Calculated properties

ZrZnSb<sub>2</sub> [Pmmn, No. 59] by r²SCAN => ΔE<sub>f</sub> -0.5 eV per atom
tetragonal Ce1 F8 Hg1 K2(212) surface [#85] by r²SCAN => specific surface energy 0.4 J/m2
Ac<sub>6</sub>AgS<sub>4</sub> [I4/mmm, No. 139], (001) surface plane by r2SCAN+rVV10 => specific surface energy 0.7 J/m2
MgRu<sub>30</sub>Zn<sub>4</sub>Si [P-1, No. 2] by r²SCAN => K<sub>0</sub> 270 GPa
Pb3Zr2TiO9 [P3m1] by G0W0 with spin-orbit coupling => computed energy band gap 4.4 eV
ordered Mg<sub>0.25</sub>Zn<sub>0.75</sub>Te<sub>0.25</sub>S<sub>0.75</sub> [R3m, No. 160] by r2SCANh => magnetization M 0.0 Bohr magnetons per atom
AgCdBeBS4 [I-4] by r2SCAN+rVV10 => K<sub>0</sub> 88 GPa
Pd<sub>6</sub>Se [P4/mmm, No. 123] by GGA-PBEsol => atomic volume 15 Å3/atom